DFT results

* Ga4In3Zn2 (C2/m): r2SCAN bare plasma frequency ωpl 7.51 eV, r.m.s. Fermi speed 11.0 ×10⁵ m/s, bulk resistivity × electron mean free path 10.0 ×10⁻¹⁶ Ω m², lowest plasma frequency ωp 6.84 eV, max. plasma freq. 8.08 eV, product of bulk resistivity and mean free path (ρ0λ) along the optimal axis 8.68 ×10⁻¹⁶ Ω m²
* SnY3Se6 (Cmc2_1): r2SCAN+rVV10 bare plasma frequency ωpl 0.99 eV, r.m.s. Fermi speed 2.49 ×10⁵ m/s, bulk resistivity × electron mean free path 143 ×10⁻¹⁶ Ω m², lowest plasma frequency ωp 0.25 eV, max. plasma freq. 1.68 eV, product of bulk resistivity and mean free path (ρ0λ) along the optimal axis 52.2 ×10⁻¹⁶ Ω m²
* Sn2AuCuY2 (Pm): r2SCAN bare plasma frequency ωpl 1.01 eV, r.m.s. Fermi speed 3.00 ×10⁵ m/s, bulk resistivity × electron mean free path 155 ×10⁻¹⁶ Ω m², lowest plasma frequency ωp 0.91 eV, max. plasma freq. 1.11 eV, product of bulk resistivity and mean free path (ρ0λ) along the optimal axis 133 ×10⁻¹⁶ Ω m²
* HfSe (P-6m2): r2SCAN bare plasma frequency ωpl 0.97 eV, r.m.s. Fermi speed 3.28 ×10⁵ m/s, bulk resistivity × electron mean free path 212 ×10⁻¹⁶ Ω m², lowest plasma frequency ωp 0.86 eV, max. plasma freq. 1.16 eV, product of bulk resistivity and mean free path (ρ0λ) along the optimal axis 176 ×10⁻¹⁶ Ω m²
* eta-Fe2Ti4O: r2SCAN bare plasma frequency ωpl 1.49 eV, r.m.s. Fermi speed 1.84 ×10⁵ m/s, bulk resistivity × electron mean free path 44.1 ×10⁻¹⁶ Ω m², current spin polarisation P 8 %
* InRh6Mg5 (Immm): r2SCAN bare plasma frequency ωpl 6.09 eV, r.m.s. Fermi speed 7.00 ×10⁵ m/s, bulk resistivity × electron mean free path 9.62 ×10⁻¹⁶ Ω m², lowest plasma frequency ωp 6.07 eV, max. plasma freq. 6.12 eV, product of bulk resistivity and mean free path (ρ0λ) along the optimal axis 9.42 ×10⁻¹⁶ Ω m²
* BiAu4Ag4 (I4/mmm): r2SCAN bare plasma frequency ωpl 5.85 eV, r.m.s. Fermi speed 9.21 ×10⁵ m/s, bulk resistivity × electron mean free path 13.8 ×10⁻¹⁶ Ω m², lowest plasma frequency ωp 5.81 eV, max. plasma freq. 5.91 eV, product of bulk resistivity and mean free path (ρ0λ) along the optimal axis 12.8 ×10⁻¹⁶ Ω m²
* FrCuAm2S4 (Cmcm): r2SCAN+rVV10 bare plasma frequency ωpl 1.33 eV, r.m.s. Fermi speed 1.65 ×10⁵ m/s, bulk resistivity × electron mean free path 49.8 ×10⁻¹⁶ Ω m², lowest plasma frequency ωp 0.88 eV, max. plasma freq. 1.60 eV, product of bulk resistivity and mean free path (ρ0λ) along the optimal axis 36.4 ×10⁻¹⁶ Ω m²
* Ir3NiLa2 (R-3m): r2SCAN bare plasma frequency ωpl 3.36 eV, r.m.s. Fermi speed 3.78 ×10⁵ m/s, bulk resistivity × electron mean free path 17.3 ×10⁻¹⁶ Ω m², lowest plasma frequency ωp 3.33 eV, max. plasma freq. 3.37 eV, product of bulk resistivity and mean free path (ρ0λ) along the optimal axis 16.8 ×10⁻¹⁶ Ω m²
* Zr2AsTe (P6_3/mmc): r2SCAN bare plasma frequency ωpl 3.81 eV, r.m.s. Fermi speed 5.52 ×10⁵ m/s, bulk resistivity × electron mean free path 19.0 ×10⁻¹⁶ Ω m², lowest plasma frequency ωp 2.62 eV, max. plasma freq. 4.29 eV, product of bulk resistivity and mean free path (ρ0λ) along the optimal axis 15.3 ×10⁻¹⁶ Ω m²
* Pt2PdCaB (P4/mmm): r2SCAN bare plasma frequency ωpl 4.05 eV, r.m.s. Fermi speed 4.52 ×10⁵ m/s, bulk resistivity × electron mean free path 17.5 ×10⁻¹⁶ Ω m², lowest plasma frequency ωp 3.99 eV, max. plasma freq. 4.18 eV, product of bulk resistivity and mean free path (ρ0λ) along the optimal axis 17.4 ×10⁻¹⁶ Ω m²
* Sc3Ag4Sn4 (Immm): r2SCAN bare plasma frequency ωpl 2.85 eV, r.m.s. Fermi speed 5.11 ×10⁵ m/s, bulk resistivity × electron mean free path 34.2 ×10⁻¹⁶ Ω m², lowest plasma frequency ωp 1.99 eV, max. plasma freq. 3.41 eV, product of bulk resistivity and mean free path (ρ0λ) along the optimal axis 26.1 ×10⁻¹⁶ Ω m²
* Ga2Sc (P6/mmm): r2SCAN bare plasma frequency ωpl 4.95 eV, r.m.s. Fermi speed 6.71 ×10⁵ m/s, bulk resistivity × electron mean free path 14.2 ×10⁻¹⁶ Ω m², lowest plasma frequency ωp 4.43 eV, max. plasma freq. 5.85 eV, product of bulk resistivity and mean free path (ρ0λ) along the optimal axis 11.2 ×10⁻¹⁶ Ω m²
* CoZrP (Pnma): r2SCAN bare plasma frequency ωpl 1.00 eV, r.m.s. Fermi speed 2.21 ×10⁵ m/s, bulk resistivity × electron mean free path 124 ×10⁻¹⁶ Ω m², lowest plasma frequency ωp 0.81 eV, max. plasma freq. 1.16 eV, product of bulk resistivity and mean free path (ρ0λ) along the optimal axis 91.8 ×10⁻¹⁶ Ω m²
* Rh4NiMo3 (I4/mmm): r2SCAN bare plasma frequency ωpl 4.43 eV, r.m.s. Fermi speed 3.86 ×10⁵ m/s, bulk resistivity × electron mean free path 11.0 ×10⁻¹⁶ Ω m², lowest plasma frequency ωp 3.03 eV, max. plasma freq. 4.99 eV, product of bulk resistivity and mean free path (ρ0λ) along the optimal axis 8.87 ×10⁻¹⁶ Ω m²
* Au4In3Sb (Pmm2): r2SCAN bare plasma frequency ωpl 6.40 eV, r.m.s. Fermi speed 10.3 ×10⁵ m/s, bulk resistivity × electron mean free path 12.9 ×10⁻¹⁶ Ω m², lowest plasma frequency ωp 5.25 eV, max. plasma freq. 7.08 eV, product of bulk resistivity and mean free path (ρ0λ) along the optimal axis 10.7 ×10⁻¹⁶ Ω m²
* Zn4MgLa2Ge3 (P-4m2): r2SCAN bare plasma frequency ωpl 2.91 eV, r.m.s. Fermi speed 4.98 ×10⁵ m/s, bulk resistivity × electron mean free path 31.1 ×10⁻¹⁶ Ω m², lowest plasma frequency ωp 2.56 eV, max. plasma freq. 3.07 eV, product of bulk resistivity and mean free path (ρ0λ) along the optimal axis 28.9 ×10⁻¹⁶ Ω m²
* SnInAu2 (Pmmn): r2SCAN bare plasma frequency ωpl 6.26 eV, r.m.s. Fermi speed 10.6 ×10⁵ m/s, bulk resistivity × electron mean free path 14.0 ×10⁻¹⁶ Ω m², lowest plasma frequency ωp 5.76 eV, max. plasma freq. 6.88 eV, product of bulk resistivity and mean free path (ρ0λ) along the optimal axis 12.0 ×10⁻¹⁶ Ω m²
* Mo4WV (Cmmm): r2SCAN bare plasma frequency ωpl 7.03 eV, r.m.s. Fermi speed 7.89 ×10⁵ m/s, bulk resistivity × electron mean free path 8.35 ×10⁻¹⁶ Ω m², lowest plasma frequency ωp 6.82 eV, max. plasma freq. 7.24 eV, product of bulk resistivity and mean free path (ρ0λ) along the optimal axis 8.08 ×10⁻¹⁶ Ω m²
* Ag2CoLa5 (Pbam): r2SCAN bare plasma frequency ωpl 2.05 eV, r.m.s. Fermi speed 2.05 ×10⁵ m/s, bulk resistivity × electron mean free path 26.0 ×10⁻¹⁶ Ω m², lowest plasma frequency ωp 1.65 eV, max. plasma freq. 2.46 eV, product of bulk resistivity and mean free path (ρ0λ) along the optimal axis 20.1 ×10⁻¹⁶ Ω m²
* GaInBa3Si2 (Imm2): r2SCAN bare plasma frequency ωpl 2.18 eV, r.m.s. Fermi speed 3.87 ×10⁵ m/s, bulk resistivity × electron mean free path 42.0 ×10⁻¹⁶ Ω m², lowest plasma frequency ωp 0.69 eV, max. plasma freq. 3.08 eV, product of bulk resistivity and mean free path (ρ0λ) along the optimal axis 22.2 ×10⁻¹⁶ Ω m²
* Sn2InSe3 (Immm): r2SCAN+rVV10 bare plasma frequency ωpl 3.36 eV, r.m.s. Fermi speed 6.95 ×10⁵ m/s, bulk resistivity × electron mean free path 31.6 ×10⁻¹⁶ Ω m², lowest plasma frequency ωp 3.08 eV, max. plasma freq. 3.67 eV, product of bulk resistivity and mean free path (ρ0λ) along the optimal axis 25.5 ×10⁻¹⁶ Ω m²
* Ga4InBa2Ge3 (P-4m2): r2SCAN bare plasma frequency ωpl 4.51 eV, r.m.s. Fermi speed 8.51 ×10⁵ m/s, bulk resistivity × electron mean free path 22.6 ×10⁻¹⁶ Ω m², lowest plasma frequency ωp 0.89 eV, max. plasma freq. 5.49 eV, product of bulk resistivity and mean free path (ρ0λ) along the optimal axis 15.5 ×10⁻¹⁶ Ω m²
* Zn12Ni5Sr2 (R-3m): r2SCAN bare plasma frequency ωpl 3.70 eV, r.m.s. Fermi speed 4.28 ×10⁵ m/s, bulk resistivity × electron mean free path 16.2 ×10⁻¹⁶ Ω m², lowest plasma frequency ωp 3.05 eV, max. plasma freq. 4.75 eV, product of bulk resistivity and mean free path (ρ0λ) along the optimal axis 10.5 ×10⁻¹⁶ Ω m²